According to ωB97M-V//ωB97X-D3(BJ), the gas-phase dissociation Co(CO)2(NO)(NCMe) → Co(CO)(NO)(NCMe) + CO (NCMe: acetonitrile) (remark: not checked against measurements; spin-contaminated) has a 0 K bond dissociation energy of 1.03 eV.

At the RPBE level, B at the Σ5 (001) twist grain boundary in fcc Rh (one solute atom per 0.72 nm²) (remark: the same calculation in r2SCAN missed its lab check) shows a ΔE<sub>seg</sub> for the lowest-energy segregation site, bulk Rh interstitial reference (negative = attractive) of -0.84 eV.

According to DFT (PBEsol), a (21-33) twin in hexagonal close-packed rhenium (remark: the same calculation in r2SCAN missed its lab check) has a GBE (grain boundary energy) of 1.630 J/m².

According to r2SCAN on r2SCAN+rVV10 geometries, a C atom (bonded to 2 H, C and Al; C-C 1.53 Å, C-Al 1.97 Å) of intact adsorbed AlEt3 on Mo(110) surface with a 1/2 ML (2×1) oxygen overlayer in threefold sites (coverage 0.89 × 10¹⁴ cm⁻²) (remark: at best metastable, as a reacted form is lower) has a ground-state q<sub>Bader</sub>(C) of -0.64 e, a Bader charge on core-ionised C, counting the hole's positive charge of -1.28 e and an adsorbate Bader electron gain in the core-hole state (overstates charge transfer) of 0.38.

According to vdW-DF2, TiCl4 adsorbed on bare Co(0001) (coverage 1.19 per nm², intact) has a shortest interfacial Ti-Co bond, adsorbate Ti to substrate Co of 2.18 Å.

At the r2SCAN+rVV10//rev-vdW-DF2 level, ring-C6 adsorbed on Ir(111) (ring-C6: a ring of bare carbon atoms) (remark: the same calculation in rev-vdW-DF2 missed its lab check) shows a formation energy ΔE<sub>f</sub> with respect to gaseous CH<sub>4</sub> and H<sub>2</sub> of 10.93 eV.

At the LC-ωPBE-D3(BJ)/SMD//B3LYP-D4 level, H<sub>2</sub>O<sub>2</sub>-mediated Y–O bond scission in the Y<sub>2</sub>O<sub>3</sub> model cluster Y(OH)F(H<sub>2</sub>O)-OY(OH)<sub>2</sub>(H<sub>2</sub>O) in water without cleavage of the etchant's O–O bond (microsolvated by 3 extra waters, 1 mol/L etchant, metal binds the entering ligand first) (remark: this method missed its lab check; the metal has fewer neighbors than in many solids, so may react far more easily than its film; the metal may hold too few waters; ωB97M-V's barriers on metals are below measured ones; forms with a further bridge, which can be much lower, were left out) shows a ΔG‡(25 °C, largest rise from reactants or any earlier minimum) of 36.2 kJ/mol and a log₁₀(k<sub>TST</sub>/s⁻¹) per bond (25 °C, [etchant] = 1 M) of 6.4.

At the rev-vdW-DF2 level, a 5-layer stack of WS2 in AbA CaC AbA BaB AbA stacking (anion positions in capital letters, lowest atomic plane first) (remark: not checked against measurements) shows a mean electrostatic potential at the atomic positions in layer 2 referenced to that in layer 1 (bottom layer counted first) of 68.5 mV, a mean electrostatic potential at the atomic positions in layer 3 referenced to that in layer 2 (bottom layer counted first) of -60.8 mV, a mean electrostatic potential at the atomic positions in layer 4 referenced to that in layer 3 (bottom layer counted first) of -0.8 mV and a mean electrostatic potential at the atomic positions in layer 5 referenced to that in layer 4 (bottom layer counted first) of -8.1 mV.